crystal & symmetry & system & method & energy relative to the unstrained cell [meV/atom] & uniaxial stress, positive in tension [GPa] \\
\hline
Ba2TlPCl2 & P-6m2 & uniaxial [1-100] strain of -2.25% & DFT (LDA) & 1.551 & -0.629 \\